Computed values

r2SCAN+U gives triclinic Co$_{3}$Fe$_{4}$(PO$_{4}$)$_{6}$ in No. 2 a Curie–Weiss θ of -83 K. r2SCAN predicts that tetragonal Cu$_{3}$BS$_{4}$ in No. 121 has a single-crystal elastic constant C11 of 135 GPa, a single-crystal elastic constant C12 of 91.4 GPa, a single-crystal elastic constant C13 of 82.9 GPa, a single-crystal elastic constant C33 of 148 GPa, a single-crystal elastic constant C44 of 48.0 GPa and a single-crystal elastic constant C66 of 58.9 GPa. r2SCAN predicts that rhombohedral Pd$_{6}$Au$_{2}$BP in No. 148 has a single-crystal elastic constant C11 of 215 GPa, a single-crystal elastic constant C12 of 151 GPa, a single-crystal elastic constant C13 of 144 GPa, a single-crystal elastic constant C33 of 189 GPa, a single-crystal elastic constant C44 of 65.1 GPa and a single-crystal elastic constant C14 of 7.0 GPa. r2SCAN predicts that Ti2Ni9Si in P4/mmm has a reflectance at 450 nm of 63 %, a reflectance at 550 nm of 61 %, a reflectance at 633 nm of 65 % and a reflectance at 650 nm of 67 %.